DFT results

1. La2MgO4 (Cmce), gap: G0W0, wavelength: 193, period: 100, width: 30, height: 150: r2SCAN with the gap of G₀W₀@r2SCAN, with independent particles 193 nm refractive index (RI) of the film 2.52, extinction coefficient κ of the film at a wavelength of 193 nm 0.02
2. ScRu3Al2 (P-3m1), gap: HSE06, wavelength: 193, period: 100, width: 30, height: 150: PBEsol, with independent particles 193 nm refractive index (RI) of the film 1.45, extinction coefficient κ of the film at a wavelength of 193 nm 2.06